Task: estimate the one-shot HSE06 on r²SCAN+rVV10 orbitals and geometries result for an unsupported 7-cation-layer (110) slab cleaved from ferroelectric o-Hf0.5Zr0.5O2 (Pca21) (polar axis c, Hf and Zr in alternate planes, bare) (remark: not checked against measurements).
Answer: surface energy (mean of both faces) 1.68 J/m^2, E_rel (reference: bulk monoclinic P21/c) 619.5 meV per cation and energy of the uncleaved crystal above the bulk monoclinic phase (space group P21/c) 66.7 meV per cation

Task: estimate the PBEsol on r²SCAN+rVV10 geometries result for an isolated slab with 6 metal-atom layers built from bulk P42/nmc ZrO2 in the (001) orientation (indexed on a 3.6 × 3.6 × 5.2 Å cell, with 2 × (O replaced by 2 F) on each face per 26 Å² cell) (remark: not checked against measurements; it may have no barrier to the lower form; only metastable).
Answer: surface energy (mean of both faces, relative to the crystal and free HF and H2O at 0 K) -0.80 J/m^2, formation energy relative to bulk monoclinic P21/c and gas-phase HF and H2O at 0 K -135.9 meV per cation, surface reaction energy for HF on the bare film, per O swapped for 2 F with H2O eliminated (negative if downhill) -1.736 eV and absolute vacuum-level difference between the two surfaces 0.03 eV

Q: What does r²SCAN+rVV10 give for a free-standing HfO2 slab (parent phase: monoclinic P21/c, orientation: (-111), cation layers: 4) (bare) (remark: not checked against measurements)?
A: The surface energy (mean of both faces) is 1.50 J/m^2, the E_rel (reference: bulk monoclinic P21/c) is 510.5 meV per cation and the absolute vacuum-level difference between the two surfaces is 0.00 eV.